First-principles data

transition-state theory on rev-vdW-DF2//r2SCAN+rVV10 run on OH-terminated α-cristobalite SiO2(101), 4.9 single SiOH/nm², reaction O-Ni(dmamp)* + H2O → O-Ni(OH)* + Hdmamp (co-reactant's ligand exchange; following O-H* + Ni(dmamp)2 → O-Ni(dmamp)* + Hdmamp; the grafted Ni is bonded to one O and one OH of the surface; dmamp = 1-dimethylamino-2-methyl-2-propoxo), 1.63 nm² surface cell (remark: r2SCAN+rVV10 missed its lab check on barriers; a lower path may exist; a spin crossing wasn't calculated; the products lie above the transition state; the reference surface isn't in its lowest form; the reference surface relaxed to a lower form) finished: base-10 logarithm of the rate constant (s⁻¹) at 100 °C, with the adsorbed state as the initial state = 9.1, base-10 logarithm of the rate constant (s⁻¹) at 200 °C, with the adsorbed state as the initial state = 9.9, base-10 logarithm of the rate constant (s⁻¹) at 300 °C, with the adsorbed state as the initial state = 10.4, base-10 logarithm of the rate constant (s⁻¹) at 400 °C, with the adsorbed state as the initial state = 10.8